Simulation summary

Within transition-state theory on RPBE//r2SCAN+rVV10, the reaction Ge2H6(g) + H* → GeH3* + GeH4(g) (exchange with a surface group; the molecule's Ge atom gives one of its own H atoms to the leaving group, and takes the surface's) at a surface Si atom on H-covered Si(001)-2×1 (2.36 nm² cell) (remark: not checked against measurements; a lower path may exist) is found to have a log10 of the reaction rate per free site in s⁻¹ from the gas at 1 Torr and 400 °C of -11.1, a log10 of the reaction rate per free site in s⁻¹ from the gas at 1 Torr and 600 °C of -7.9, a log10 of the reaction rate per free site in s⁻¹ from the gas at 1 Torr and 800 °C of -5.8 and a log10 of the reaction rate per free site in s⁻¹ from the gas at 1 Torr and 1000 °C of -4.3.